orthorhombic Ta2ScC3 (Immm) / r2SCAN, for its lowest face / surface energy: 1.57 J m-2 / work function Φ: 3.51 eV
orthorhombic LaSr2Si4 (Immm) / r2SCAN, for its lowest face / surface energy: 0.43 J m-2 / work function Φ: 1.98 eV